Computed values

We ran r2SCAN with HSE06 band edges on a ruthenium dopant on a scandium site in ordered Sc0.125Al0.875N (Cm, No. 8) (chemically ordered alloy) and found that its highest stable charge is 3 e and its lowest stable charge is -2 e. When the reaction Mo(CH2CHCH2)2* + O* → Mo(CH2CHCH2)* + CH2CH(CH2)O* on the Mo(110) surface is calculated with RPBE//rev-vdW-DF2 (remark: this method puts whole depositions too far uphill), the reaction energy (each species adsorbed separately) is 2.13 eV. We ran HSE06 on a gallium dopant on a silicon site in β-Si3N4 and found that its distance from the Ga atom to its nearest neighbour, N (charge 0) is 1.85 Å and its displacement of the Ga atom from the lattice site (charge 0) is 0.10 Å. When rutile TiO2 with 2 Y for Ti and 1 O vacancy in 12 formula units (lowest arrangement found, stress-free, space group P1, the ideal rutile cell's axes a ≤ b) is calculated with PBEsol on r2SCAN+rVV10 geometries (remark: this method missed its lab check; the rutile cell can't hold a distortion that may lower it), the optical permittivity along a is 5.80, the optical permittivity along b is 5.83 and the optical permittivity along c is 6.45. When the embedded four-layer slab with hexagonal stacking on (111) in InP (F-43m, No. 216) (both faces combined, in a supercell with a 55 Å repeat) is calculated with HSE06 on r2SCAN geometries (remark: not checked against measurements; a shift away from the gap comes only from the repetition), the calculated band gap narrowing is 0.000 eV, the valence band edge relative to the perfect crystal's is 0.021 eV and the conduction band edge relative to the perfect crystal's is 0.021 eV. We ran PBEsol on polar orthorhombic (Pca21) Hf0.5Zr0.5O2 with Gd on 12.5% of the cation sites, Ge on 6.25% of the cation sites and compensating vacancies on 3.12% of the O sites (stress-free, one quasi-random Hf13Zr13Gd4Ge2O62 cell) (remark: not checked against measurements) and found that its Hill bulk modulus is 190 GPa and its Hill shear modulus is 77 GPa. When an isolated pair of neutral Ti and Cs atoms (lowest electronic state found, relative to the separate atoms) is calculated with scalar-relativistic MP2 (remark: not checked against measurements), the interaction energy (0.4 Å apart) is 3687.7 eV, the interaction energy (0.45 Å apart) is 2689.0 eV, the interaction energy (0.5 Å apart) is 1977.5 eV, the interaction energy (0.6 Å apart) is 1090.3 eV, the interaction energy (0.7 Å apart) is 648.1 eV and the interaction energy (0.8 Å apart) is 412.9 eV. When an ordered monolayer of the carboxylic acid C7H6O2 (R-COOH → RCOO* + ½ H2, R = phenyl) on pristine Co(0001) (packing density 3.17 molecules/nm², 1 per supercell) is calculated with BEEF-vdW on rev-vdW-DF2 geometries (remark: not checked against measurements), the reaction energy per molecule (from the uncoated surface and the gas, negative if favourable) is -0.99 eV and the work function of the uncoated surface is 5.14 eV. When the gas-phase ion-pair formation e⁻ + HfI(NMe2)3 → HfI(NMe2)2⁺ + NMe2⁻ + e⁻ is calculated with PBE0-D3(BJ)//ωB97X-D3(BJ) (remark: not checked against measurements), the thermochemical threshold energy at 0 K is 9.64 eV. When a tin dopant on a magnesium site in rock-salt MgO (charge state +2, free-carrier scattering neglected, defect concentration 1 × 10²⁰ cm⁻³) is calculated with PBEsol (partly with r2SCAN force constants) + T-matrix and Boltzmann transport (remark: the same calculation in r2SCAN missed its lab check on dopants that give free carriers; the defect's scattering is probably a little low), the mean phonon-defect scattering rate (2 THz) is 1.8 ns⁻¹, the mean phonon-defect scattering rate (3 THz) is 14 ns⁻¹, the mean phonon-defect scattering rate (4 THz) is 110 ns⁻¹, the mean phonon-defect scattering rate (6 THz) is 150 ns⁻¹, the mean phonon-defect scattering rate (8 THz) is 90 ns⁻¹ and the mean phonon-defect scattering rate (12 THz) is 200 ns⁻¹. We ran RPBE on ordered Sc-for-Ga substitution (1 per 8 Ga sites) in GaAs (F-43m, No. 216) (Ga7ScAs8 (F-43m), uncharged cell, stretched in the [111] direction with all other strains free to relax) and found that its true tensile stress (at 1% tensile strain) is 0.87 GPa, its true tensile stress (at 2.5% tensile strain) is 2.14 GPa, its true tensile stress (at 5% tensile strain) is 4.12 GPa, its true tensile stress (at 7.5% tensile strain) is 5.84 GPa, its true tensile stress (at 10% tensile strain) is 7.17 GPa and its true tensile stress (at 12.5% tensile strain) is 7.83 GPa. We ran r2SCAN on the 102 O atoms in a-InGaZnO (In:Ga:Zn = 2:3:1) (undefected host, quenched structure no. 2) (remark: such values missed their lab check; a learned potential made the glass) and found that its mean size of the quadrupole coupling C_Q of ¹⁷O (over all) is 4.17 MHz, its mean size of the quadrupole coupling C_Q of ¹⁷O (over the 64 bonded to 3 metals) is 5.03 MHz and its mean size of the quadrupole coupling C_Q of ¹⁷O (over the 37 bonded to 4 metals) is 2.63 MHz. When Be-substituted wurtzite ZnO (16.7% cation-site substitution) (0 GPa, Zn40Be8O48 quasirandom supercell, single configuration) is calculated with r2SCAN+rVV10, the volume per cation site is 21.46 Å³, the c/a ratio is 1.613 and the mean internal parameter u is 0.3794. We ran TASK on r2SCAN+rVV10 geometries on a w-Al0.67Sc0.33N(0001) capacitor (Al(111) electrodes, shorted, V = 0) (8 cation planes thick, ordered alloy with zigzag chains of the rarer cation, fcc Al strained to fit the film, abrupt single-domain model, with 1/3 H added for each outermost cation at its top interface) (remark: not checked against measurements; an electrode reconstructed; such voltages were far off in lab checks, mostly with the wrong sign) and found that its built-in voltage (top electron barrier minus bottom, at zero displacement field) is -0.07 V. We ran ωB97M-V//ωB97X-D3(BJ) on the gas-phase dissociative electron attachment e⁻ + HfCpF2 → HfCpF⁻ + F (remark: not checked against measurements) and found that its thermochemical threshold energy at 0 K is 6.16 eV. We ran LDA on a 180°-twisted (antiparallel) PtSe2 bilayer whose stacking slides from AbC AcB to AbC BaC (under a normal load of 2 GPa, stacking sequence read from the bottom, uppercase = anion) (remark: not checked against measurements) and found that its energy of a shear domain wall (Frenkel-Kontorova model) is 1.272 eV/nm, its energy of a tensile domain wall (Frenkel-Kontorova model) is 2.115 eV/nm and its width of a tensile domain wall (Frenkel-Kontorova model) is 3.32 nm. We ran RPBE//rev-vdW-DF2 on the surface reaction Si3H8* + F* → SiH3SiH2SiH2* + HF* on the Si-terminated TaSi2(10-12) surface (remark: a lower path, on which other bonds change too, may exist; only an estimate, as no saddle converged) and found that its activation barrier from the separately adsorbed reactants is 2.05 eV. When an O atom (bonded to 2 In, 1 Ga and 1 Zn; 2.87 Å from the defect) at interstitial H (charge +1; as a hydroxyl; nearest metals Ga at 2.3 Å, Zn at 2.5 Å, In at 2.5 Å, Ga at 2.6 Å and Zn at 2.9 Å) in amorphous In-Ga-Zn oxide (In:Ga:Zn = 2:1:2) is calculated with LAK on r2SCAN geometries (remark: such values missed their lab check; a learned potential made the glass), the quadrupole coupling C_Q of ¹⁷O is 2.53 MHz. When the gas-phase dissociation Mo(NtBu)(NMe2)⁺ → Mo(NMe2) + NtBu⁺ (rearranged) is calculated with ωB97M-V//ωB97X-D3(BJ) (remark: not checked against measurements; a ground state's spin is unsure), the dissociation energy at 0 K is 4.31 eV. We ran ωB97M-V//r2SCAN+rVV10 on the reaction HfI4 → HfI3* + I* on non-crystalline Ta2O5 with 4.7 surface OH groups per square nanometer (in-plane cell area 1.27 nm²) (remark: not checked against measurements; one patch of a glass that a learned potential made; the slab has a lower form) and found that its reaction energy (from the separated reactants to the adsorbed products, with the surface annealed) is -2.38 eV. When the reaction [C4H9S]* + HfCl4 → Cl* + [C4H9S]HfCl3 at a full inhibitor layer of butanethiol (bound by BuSH → C4H9S* + ½ H2; 5.6 per nm²) on bare TiN(100) (1.78 nm² cell) is calculated with optB88-vdW//r2SCAN+rVV10 (remark: not checked against measurements; in the adsorbed product the ligand only bridges to the surface; other bonds change too; the reference layer relaxed to a lower form), the reaction energy (from the separated reactants to the adsorbed products) is 0.32 eV. When InGaZnO4:Lu (R3m, 25% substitution on the Ga site, [Lu] = 3.1×10²¹ cm⁻³) (crystal with separate Ga and Zn layers, neutral dopants in a periodic supercell, undoped r2SCAN lattice parameters, without SOC) is calculated with r2SCAN (remark: not checked against measurements), the number of free carriers per dopant in the host's bands is 0.00. When gas-phase cleavage of the parent ion HNC⁺ into the fragment ion NH⁺ and atomic C (parent molecule: hydrogen isocyanide) is calculated with ωB97M-V//ωB97X-D3(BJ) (remark: not checked against measurements; a ground state's spin is unsure), the dissociation energy at 0 K is 10.37 eV. When Cu at the Σ11 (113)[1-10] STGB of Ir (fcc) (solute in place of Ir, solute density per area 1.17 nm⁻²) is calculated with LAK + Landauer transport (remark: the same calculation in r2SCAN missed its lab check on pure metals' clean boundaries; may not be converged), the specific resistance added to the clean boundary's is 0.066 fΩ m², the specific resistance is 0.365 fΩ m², the mean electron reflection probability is 42.2 % and the Landauer conductance per area is 1.158 ×10¹⁵ S/m².